First-principles data

Fe2Co3Ge (P-3m1) (compare: mixture) was studied in PBEsol, where its PBEsol equilibrium volume equals 11.16 Å³ per atom, its PBEsol formation energy equals -0.124 eV atom⁻¹ and its maximum local magnetic moment (PBEsol) equals 2.76 μ_B.
Within PBEsol, Sc3SeS2 (Immm) (compare: mixture) is found to have a PBEsol equilibrium volume of 17.91 Å³ per atom and a PBEsol formation energy of -1.893 eV atom⁻¹.